Simulation summary

Calculations on a Zn atom (bonded to 5 O; 2.93 Å from the defect) at interstitial H (charge -1; as H on metal; nearest metals Ga at 1.6 Å, In at 2.9 Å, Zn at 2.9 Å, In at 3.1 Å and Zn at 3.1 Å) in low-density amorphous InGaZnO4 (4.75 g/cm³) with HSE06 on r2SCAN geometries (remark: such values missed their lab check; a learned potential made the glass; the structure isn't a minimum in HSE06; usually not the lowest form at this charge; includes a lasting rearrangement of the glass) yield a QCC C_Q for Zn-67 of 17.0 MHz.